Simulation summary

We ran DFT (PBEsol) on the (3-1-20) surface of Co (space group P63/mmc) (unreconstructed, terrace ending in a close pair of planes, vicinal to (10-10), lowest-energy edge termination in PBEsol, whose least coordinated atom is Co with 7 neighbours) (remark: not checked against measurements) and found that its γ_surf is 2.9 J/m2. Experimentally, Co (phase not stated) has a mean surface energy of 2.282 J/m² (high temperature, printed temperature unit doubtful).
When an O atom (bonded to 4 Zn; 2.21 Å from the defect) at an O vacancy (charge +2; the missing O was bonded to 1 In and 2 Zn; nearest metals Zn at 1.9 Å, Zn at 2.2 Å, Zn at 2.6 Å, In at 3.0 Å and In at 3.4 Å) in amorphous In-Ga-Zn oxide (In:Ga:Zn = 1:1:4) is calculated with LAK on r2SCAN geometries (remark: such values missed their lab check; a learned potential made the glass), the ¹⁷O QCC (C_Q) is 1.57 MHz.
When the removal of one surface atom as ZrBr4(g) on structurally rearranged, initially clean (001) face of monoclinic ZrO2 that has adsorbed 8.4 HBr molecules per square nanometer (surface area of 1.07 nm² per cell) is calculated with HSE06//r2SCAN+rVV10 (remark: not checked against measurements; a rebuilt layer, which a real surface needn't reach; an upper bound), the lowest removal energy found among the sites, with any ligands supplied by the surface is 1.55 eV.
When an O atom (neighbours Zn at 1.95 Å (which has 5 O), Zn at 2.00 Å (4 O), In at 2.11 Å (5 O), In at 2.28 Å (5 O); 3.44 Å from the defect) at an O vacancy holding one H (charge -1; as H on metal; the missing O was bonded to 1 In and 3 Zn; nearest metals Zn at 1.9 Å, Zn at 2.0 Å, Zn at 2.1 Å, In at 2.2 Å and Zn at 3.1 Å) in amorphous In-Zn oxide (In:Zn = 1:3) is calculated with LAK ΔSCF on r2SCAN geometries (remark: not checked against measurements; a learned potential made the glass; it may ionize in a larger cell; metals trap two of the electrons, and in HSE06 such forms are almost never as stable as charge +1; without the cell's charged background, about 0.2 eV higher per unit of positive charge), the O 1s BE shift vs. mean O BE of the defect-free film is -0.42 eV.
When ruthenium (space group Fm-3m) (uniaxial strain ⊥ (100), zero transverse strain) is calculated with RPBE (remark: past the first instability in r2SCAN), the true stress at 9% elongation is 30.9 GPa, the true stress at 12% elongation is 37.5 GPa, the true stress at 15% elongation is 42.7 GPa, the true stress at 18% elongation is 46.4 GPa, the true stress at 21% elongation is 48.7 GPa and the true stress at 24% elongation is 49.7 GPa.
We ran RPBE//rev-vdW-DF2 on PtCl2(CO)2 adsorbed on Si-terminated PtSi(011) (axes b < a < c) precovered with 5.7 I per nm² (1.58 nm² cell) (remark: the same calculation in rev-vdW-DF2 missed its lab check on clean surfaces; the surface itself rearranges; it may split as it lands; a pose with a barely broken bond is lower; an adsorbed state may be short-lived; the clean surface was searched harder than the layer; it binds differently on the clean surface) and found that its coverage-induced change in adsorption energy from the clean surface (positive if weaker) is 0.39 eV.
When Si-site P paired with H at an interstitial site in α-quartz silica (space group P3221) (spin state with total moment 1 μB for defect charge +1 and 0 μB for defect charge 0, metastable form of the defect at charge +1) is calculated with HSE06 + one-dimensional multiphonon theory (remark: one charge is never the lowest (negative U); the carrier changes its orbital on the way; one vibration describes it poorly; from an extrapolated curve; such values missed their lab check badly, and real capture can be far faster), the σp(T = 300 K) for direct multiphonon capture of a hole at a defect of charge 0 is 1.6e-15 cm², the σp(T = 150 K) for direct multiphonon capture of a hole at a defect of charge 0 is 2.3e-15 cm², the σp(T = 450 K) for direct multiphonon capture of a hole at a defect of charge 0 is 1.2e-15 cm², the hole capture coefficient Cp at 300 K by direct multiphonon capture, initial charge state 0 is 8.8e-09 cm³/s and the Ea of the hole-capture cross-section σp(T) around 300 K (initial charge state q = 0) is -0.02 eV.
We ran ωB97X-D3(BJ) on the first-order saddle point on the gas-phase protolysis pathway from SiCl(OH)3 + H2O to Si(OH)4 + HCl (on the S = 0 spin surface) and found that its breaking silicon–chlorine bond distance is 2.45 angstrom, its Mayer bond order of the breaking Si–Cl bond is 0.62, its breaking hydrogen–oxygen bond distance is 0.99 angstrom, its Mayer bond order of the breaking H–O bond is 0.86, its d(Si–O) of the forming bond is 1.84 angstrom and its MBO(Si···O) for the bond being formed is 0.70.
We ran DFT (r2SCAN) on an In atom (bonded to 6 O; 3.65 Å from the defect) at an O vacancy (charge +2; the missing O was bonded to 2 In and 1 Ga; nearest metals In at 2.0 Å, In at 2.3 Å, Ga at 2.5 Å, In at 3.1 Å and In at 3.4 Å) in amorphous In-Ga-Zn oxide (In:Ga:Zn = 2:1:1) (remark: not checked against measurements; a learned potential made the glass; includes a lasting rearrangement of the glass; without the cell's charged background, about 0.2 eV higher per unit of positive charge; with the core hole its sign may differ) and found that its initial-state In 1s core-level binding energy shift relative to the In average in the defect-free film is 0.53 eV and its In 1s binding energy shift in the initial-state approximation, relative to the same atom without the defect is 0.26 eV.
When Ga on Al's site next to a vacancy of O in alpha-Al2O3 (space group R-3c) (charge -1, spin 1/2, about C1 symmetry, nucleus: O with 4 Al at 1.85 to 2.01 Å, 2.95 Å from the atom with the most spin) is calculated with r2SCAN on HSE06 geometries (remark: in a test radical the isotropic part was over 25% off the all-electron value), the isotropic hyperfine parameter a for ¹⁷O is -38.0 MHz and the ¹⁷O anisotropic HFCC A_aniso (A∥ = A_iso + 2A_aniso) is -3.79 MHz.
When the AbbA BcA-stacked SnSSe/GaSe heterobilayer with SnSSe on top (S-Sn-Se from the bottom) (registry given bottom first, anions in caps, strained to a shared lattice constant a) is calculated with optB86b-vdW (remark: not checked against measurements), the valence band edge Ev relative to the vacuum above the top surface is -5.716 eV and the conduction band edge with respect to the vacuum level above the slab is -5.265 eV.
When subsurface interstitial O under the Al/Ru-terminated RuAl(110) surface (1.3 O atoms/nm², most stable site up to 2.15 Å deep) is calculated with RPBE on rescaled rev-vdW-DF2 geometries (remark: the same calculation in rev-vdW-DF2 missed its lab check on pure metals), the absorption energy (μ_O = E(H2O) − E(H2), gas-phase references, exothermic negative) is 1.93 eV and the ΔE relative to on-surface O is 2.33 eV.